{"formula": "gaseous Si(OH)3", "case": "name: trihydroxosilicon", "xc": "binary-encounter-Bethe (BEB) theory on G0W0 levels//ωB97X-D3(BJ)", "remark": "this method missed its lab check", "peak electron-impact total ionization cross section (TICS) [Å²]": 8.85}